Simulation summary

According to r2SCAN meta-GGA, BaAgIn2Ge (Imm2) has a heat of formation of -0.43 eV/atom.
According to r2SCAN meta-GGA, MgGa3 (Pm-3m) has an optical reflectivity R at 450 nm of 85 %, an optical reflectivity R at 550 nm of 89 %, an optical reflectivity R at 633 nm of 90 % and an optical reflectivity R at 650 nm of 90 %.
At the r2SCAN meta-GGA level, PaLa$_6$O$_{12}$ (R-3) shows a mean atomic volume of 16.8 Å3/atom.
According to r2SCAN shifted to the HSE06 gap, UK$_2$Rb$_3$O$_6$ (C2/m) has a refractive index n along [010] at λ = 589 nm of 1.82, a refractive index n along [100] at λ = 589 nm of 1.84 and a n(589 nm, E ⊥ ab) of 2.35.